Calculated properties

BaMoO<sub>4</sub> (001) in #11, film thickness 14.9 Å
functional: LDA
electron affinity: 1.87 eV

BaMo2F8 in Immm, (010) surface, 12.5 Å film
functional: BEEF-vdW
remark: not the ground state
electron affinity: 4.07 eV

ordered PbS<sub>0.5</sub>Se<sub>0.25</sub>Te<sub>0.25</sub> (100) in #12, film thickness 14.0 Å
functional: r²SCAN
electron affinity: 4.07 eV

Mg<sub>2</sub>CdSe<sub>2</sub>Te (100) in #36, film thickness 6.5 Å
functional: HLE16
electron affinity: 3.80 eV

La<sub>2</sub>AsBi (11-20) in #166, film thickness 8.9 Å
functional: BEEF-vdW
electron affinity: 3.57 eV

ordered Mg<sub>0.5</sub>Cd<sub>0.5</sub>S (010) in #26, film thickness 14.1 Å
functional: r2SCAN+rVV10
electron affinity: 3.95 eV

CsLiTiF<sub>6</sub> (11-20) in #149, film thickness 10.6 Å
functional: GGA-PBEsol
electron affinity: 4.28 eV

EuZnSbF, (100) film, about 8 Å thick
functional: HSE
electron affinity: 2.43 eV